We ran r²SCAN on YV<sub>6</sub>Ge<sub>6</sub> (Immm, #71) and found that its free-carrier plasma frequency is 2.47 eV, its root-mean-square Fermi velocity is 3.34 ×10⁵ m/s, its product of resistivity and mean free path is 28.1 ×10⁻¹⁶ Ω m², its minimum unscreened plasma frequency is 1.96 eV, its maximum plasma energy ħω_p is 2.85 eV and its resistivity scaling figure of merit ρλ for the best axis is 21.4 ×10⁻¹⁶ Ω m².
We ran r²SCAN on Hf6PtAu (Pm-3) and found that its free-carrier plasma frequency is 3.69 eV, its root-mean-square Fermi velocity is 3.32 ×10⁵ m/s and its product of resistivity and mean free path is 13.7 ×10⁻¹⁶ Ω m².